An oxygen divacancy in HZO (Pc) (on the O site with 2 Hf + 2 Zr neighbours at a mean 2.19 Å and the O site with 2 Hf + 2 Zr neighbours at a mean 2.19 Å, net spin 1 μB at charge -1 and 0 μB at charge -2, in a metastable form at charge -2) was studied in hybrid DFT (HSE06) (remark: one charge is never the lowest (negative U); the host also self-traps holes; such values missed their lab check), where its emission width at 0 K (hole capture at charge -2) equals 0.43 eV.

Within DD-r2SCAN, Cd on Ga's site next to a vacancy of Ga in wurtzite GaN (P63mc) (net spin 1 μB at charge +1 and 0 μB at charge 0) (remark: the same atoms are lower as another defect; such values missed their lab check) is found to have an emission width at 0 K (electron capture at charge +1) of 0.43 eV.

Hydrogen in an interstitial position paired with an oxygen interstitial in bixbyite indium oxide (net spin 1 μB at charge +2 and 0 μB at charge +1, in a metastable form at charge +1) was studied in DD-r2SCAN (remark: the pair isn't bound at some charges; such values missed their lab check), where its emission width at 0 K (electron capture at charge +2) equals 0.60 eV.

Within DD-r2SCAN, a vacancy of O next to interstitial H in monoclinic HfO2 (P21/c) (on the O site with 3 Hf neighbours at a mean 2.08 Å, net spin 0 μB at charge +3 and 1 μB at charge +2) (remark: one charge is never the lowest (negative U); the pair isn't bound at some charges; such values missed their lab check) is found to have an emission width at 0 K (electron capture at charge +3) of 0.51 eV.

Vanadium (V, which isn't a vacancy) on Si's site next to a vacancy of C in 4H-SiC (P63mc) (on the hexagonal site of C and the quasi-cubic site of Si, net spin 1 μB at charge +2 and 2 μB at charge +1, in a metastable form at charge +1) was studied in hybrid DFT (HSE06) (remark: such values missed their lab check), where its emission width at 0 K (electron capture at charge +2) equals 0.38 eV.

Within DFT (r2SCAN), N on Si's site next to Sn on Si's site in diamond cubic Si (Fd-3m) (net spin 1 μB at charge 0 and 0 μB at charge -1) (remark: such values missed their lab check) is found to have an emission width at 0 K (hole capture at charge -1) of 0.17 eV.

Substitutional rhenium on the aluminum site in 2H-aluminum nitride (net spin 0 μB at charge 0 and 1 μB at charge -1, in a metastable form at charge -1) was studied in hybrid DFT (HSE06) (remark: such values missed their lab check), where its emission width at 0 K (hole capture at charge -1) equals 0.52 eV.

Within hybrid DFT (HSE06), interstitial N in alpha-Al2O3 (R-3c) (net spin 1 μB at charge 0 and 0 μB at charge -1, in a metastable form at charge -1) (remark: such values missed their lab check) is found to have an emission width at 0 K (electron capture at charge 0) of 0.80 eV and an emission width at 0 K (hole capture at charge -1) of 0.79 eV.

Within DFT (r2SCAN), O on N's site next to a vacancy of N in beta-Si3N4 (P63/m) (on the N site with 3 Si neighbours at a mean 1.73 Å and the N site with 3 Si neighbours at a mean 1.74 Å, net spin 0 μB at charge 0 and 1 μB at charge -1, in a metastable form at charge -1) (remark: such values missed their lab check) is found to have an emission width at 0 K (hole capture at charge -1) of 0.58 eV.

Within DFT (r2SCAN), substitutional tin on the phosphorus site in cubic gallium phosphide (net spin 1 μB at charge 0 and 0 μB at charge -1) (remark: such values missed their lab check) is found to have an emission width at 0 K (electron capture at charge 0) of 0.17 eV and an emission width at 0 K (hole capture at charge -1) of 0.13 eV.

Within DD-r2SCAN, a boron antisite on the nitrogen site in zinc-blende boron nitride (net spin 1 μB at charge -1 and 0 μB at charge -2) (remark: such values missed their lab check) is found to have an emission width at 0 K (electron capture at charge -1) of 0.77 eV and an emission width at 0 K (hole capture at charge -2) of 0.74 eV.

Within DFT (r2SCAN), substitutional nitrogen on the oxygen site in rutile tin dioxide (net spin 1 μB at charge 0 and 0 μB at charge -1) (remark: such values missed their lab check) is found to have an emission width at 0 K (hole capture at charge -1) of 0.49 eV.

Within hybrid DFT (HSE06), substitutional chlorine on the oxygen site in monoclinic zirconia (P21/c) (on the O site with 3 Zr neighbours at a mean 2.09 Å, net spin 0 μB at charge +1 and 1 μB at charge 0) (remark: the host also self-traps holes; such values missed their lab check) is found to have an emission width at 0 K (hole capture at charge 0) of 0.53 eV.

Cr on Ti's site in rutile TiO2 (P42/mnm) (net spin 2 μB at charge 0 and 3 μB at charge -1) was studied in DFT (r2SCAN) (remark: depends on the cell's size; such values missed their lab check), where its emission width at 0 K (electron capture at charge 0) equals 0.49 eV.

Within DD-r2SCAN, substitutional germanium on the silicon site paired with substitutional tin on the silicon site in α-quartz silica (net spin 1 μB at charge -1 and 0 μB at charge -2) (remark: the same atoms are lower as another defect; such values missed their lab check) is found to have an emission width at 0 K (hole capture at charge -2) of 0.62 eV.

Within HISS, substitutional gallium on the zinc site paired with a zinc vacancy defect in B4 zinc oxide (net spin 2 μB at charge +1 and 1 μB at charge 0) (remark: such values missed their lab check) is found to have an emission width at 0 K (electron capture at charge +1) of 0.48 eV.

Within DFT (r2SCAN), an oxygen vacancy defect in alpha-quartz germanium dioxide (net spin 1 μB at charge +1 and 0 μB at charge 0, in a metastable form at charge 0) (remark: one charge is never the lowest (negative U); such values missed their lab check) is found to have an emission width at 0 K (hole capture at charge 0) of 0.50 eV.

A phosphorus substitutional paired with a phosphorus substitutional in germanium-I (net spin 1 μB at charge +1 and 0 μB at charge 0) was studied in HISS (remark: the pair isn't bound at some charges; such values missed their lab check), where its emission width at 0 K (electron capture at charge +1) equals 0.14 eV and its emission width at 0 K (hole capture at charge 0) equals 0.13 eV.

A scandium substitutional in carbon (Fd-3m) (net spin 0 μB at charge +1 and 1 μB at charge 0) was studied in hybrid DFT (HSE06) (remark: the spin is unsure; may be a broken-symmetry spin state; such values missed their lab check), where its emission width at 0 K (electron capture at charge +1) equals 0.14 eV and its emission width at 0 K (hole capture at charge 0) equals 0.15 eV.

Substitutional gallium on the silicon site paired with a germanium vacancy defect in zinc-blende SiGe (F-43m) (an ordered alloy, net spin 1 μB at charge 0 and 2 μB at charge -1) was studied in DD-r2SCAN (remark: the same atoms are lower as another defect; the spin is unsure; such values missed their lab check), where its emission width at 0 K (electron capture at charge 0) equals 0.10 eV.

Within DD-r2SCAN, a magnesium vacancy defect in magnesium oxide (Fm-3m) (net spin 3 μB at charge +1 and 2 μB at charge 0) (remark: such values missed their lab check) is found to have an emission width at 0 K (electron capture at charge +1) of 0.67 eV.

Substitutional selenium on the oxygen site in β-gallium oxide (C2/m) (on the O site with 4 Ga neighbours at a mean 2.01 Å, net spin 1 μB at charge +5 and 0 μB at charge +4) was studied in HISS (remark: it has rearranged away from the named sites; one charge is never the lowest (negative U); an unsure charge correction; such values missed their lab check), where its emission width at 0 K (electron capture at charge +5) equals 0.62 eV.